Calculated properties

CeAuSbBi in Pmm2, #25 | PBEsol | total magnetic moment per atom 0.14 μB per atom
V2Pd in P4/nmm | PET-OMat-S (machine-learned potential) | incompressibility 173 GPa